Simulation summary

r2SCAN gives polar Pca2₁ Hf0.5Zr0.5O2 with cation-site fractions of 6.25% Sr and 12.5% Nb (stress-free, one quasi-random Hf13Zr13Nb4Sr2O64 cell, single domain, axis 1 the long one and 3 along the polarization as counted from fluorite) (remark: not checked against measurements) an elastic constant C11 of 284 GPa, an elastic constant C22 of 358 GPa, an elastic constant C33 of 375 GPa, an elastic constant C23 of 125 GPa, an elastic constant C13 of 89 GPa and an elastic constant C12 of 108 GPa.
PBEsol gives the band of the symmetric S-O stretch of O bonded to Hf and S (mixed with the skeletal bend at S bonded to C and three O; one mode per cell) at the reacting site after the step OH* + MeSO3H → O3SMe* + H2O on hydroxylated monoclinic HfO2(-111) with terminal and bridging OH densities of 2.3 and 2.3 nm⁻² respectively (1.3 nm² cell) (remark: not checked against measurements; the product may have lower forms) an infrared intensity (per cell, field normal to the surface) of 180 km/mol.
HSE06 gives a defect pair of Si on the Hf site and F on the O site in HfZrO4 (hafnium zirconium oxide) (Pc, #7) (polar orthorhombic phase, Hf and Zr in alternate (001) planes, charge 0, spin 1/2, on the O site with 2 Hf and 1 Zr at a mean 2.11 Å, about C1 symmetry, nucleus: O with 1 Hf at 2.09 Å and 2 Zr at 2.09 to 2.17 Å, 2.53 Å from the atom with the most spin) (remark: this charge is never the stable one) an isotropic ¹⁷O hyperfine coupling a of -33.3 MHz, an axial ¹⁷O hyperfine coupling b (A∥ = a + 2b) of -4.43 MHz, a quadrupole coupling eQVzz/h of ¹⁷O of 1.45 MHz, a field-gradient asymmetry η of 0.55, a net spin on the atom (in its Voronoi cell) of 0.043 electrons and a net s spin on the atom (in its PAW sphere) of 0.004 electrons.
HSE06 predicts that Ta at an interstitial site in 4H-SiC (P63mc, #186) (4H polytype, charge +3) (remark: from a small supercell, whose images affect the defect strongly) has a distance from Ta to C (the nearest C) of 1.92 Å, a stretching force constant between Ta and C (the nearest C) of 22.3 eV/Å², a distance from Ta to C (the 2nd to 3rd nearest C) of 2.18 Å, a stretching force constant between Ta and C (the 2nd to 3rd nearest C) of 11.7 eV/Å², a distance from Ta to Si (the nearest Si) of 2.25 Å and a stretching force constant between Ta and Si (the nearest Si) of 19.9 eV/Å².